Calculated properties

Formula; Symmetry; Theory; Result
Ca2ScMnBi4; P-4m2; RPBE; "N(E) within ~0.2 eV of EF 0.619 states/eV per atom; spin polarisation near the Fermi level -59.09 %; highest spin moment of any atom 4.216 μ_B"
Ag₆AlBi; Pmm2; PBEsol; N(E) within ~0.2 eV of EF 0.285 states/eV per atom